formula  system  method  remark  result
gaseous RuCp(CO)⁻  triplet, anion of: carbonyl(cyclopentadienyl)ruthenium  r2SCAN-D4//ωB97X-D3(BJ)  the singlet is spin-contaminated, so the true gap is probably about twice this  electronic energy of the singlet relative to the triplet 0.16 eV
amorphous TiO2 with 4.1×10¹⁴ OH/cm²  reaction O-H* + HfCp2Me2 → O-Hf(C5H5)Me2* + CpH (HfCp2Me2 = bis(cyclopentadienyl)dimethylhafnium), 1.46 nm² periodic slab model  rev-vdW-DF2//r2SCAN+rVV10  r2SCAN+rVV10 missed its lab check on barriers; one patch of a glass that a learned potential made  activation barrier (from the adsorbed state) 1.10 eV; transition-state energy (relative to the separated reactants) 0.19 eV
the gas-phase dissociative ionization e⁻ + SiCl2(NMe3) → SiCl(NMe3)⁺ + Cl + 2 e⁻  -  B2GP-PLYP-D3(BJ)//ωB97X-D3(BJ)  not checked against measurements  thermochemical threshold energy at 0 K 10.17 eV
Si-doped Σ13 (510)[001] symmetric tilt grain boundary of bcc Mo  interstitial dopant, areal concentration 3.95×10¹⁸ m⁻²  r2SCAN  -  shortest Si-Mo distance 2.50 Å; Bader charge of the Si solute -0.58 e; expansion normal to the boundary, relative to the clean one 0.38 Å
a-In–Ga–Zn–O with cation ratio In:Ga:Zn = 2:2:1  O atom (bonded to 1 In, 1 Ga and 1 Zn at 1.84 to 2.09 Å), defect-free, melt-quenched sample 5  LAK on r2SCAN geometries  such values missed their lab check; a learned potential made the glass  quadrupole coupling C_Q of ¹⁷O 4.36 MHz
gaseous C2F5Cl⁺  doublet, cation of: chloropentafluoroethane  ωB97X-D3(BJ)  -  C-F bond length 1.279 Å; C-C distance 2.121 Å; C-Cl bond length 1.667 Å
unsupported 6-cation-layer (010) slab cleaved from ferroelectric o-Hf0.5Zr0.5O2 (Pca21)  polar axis along c, alternating Hf and Zr planes, 3 H2O adsorbed per 27 Å² surface cell on each side  r2SCAN+rVV10  not checked against measurements  spacing between cation layers 1 and 2 (counted from the surface, mean of both faces) 2.323 Å; spacing between cation layers 2 and 3 (counted from the surface, mean of both faces) 2.698 Å; spacing between cation layers 3 and 4 (counted from the surface, mean of both faces) 2.341 Å
β-Si3N4  (Si_N–V_N) defect complex, charge -3, spin 1/2, on the N site with 3 Si at a mean 1.74 Å and the N site with 3 Si at a mean 1.74 Å, about C1 symmetry, nucleus: Si with 3 N at 1.75 to 1.80 Å and 1 Si at 2.18 Å, 5.21 Å from the atom with the most spin  PBEsol on HSE06 geometries  -  net spin on the atom (in its Voronoi cell) 0.017 electrons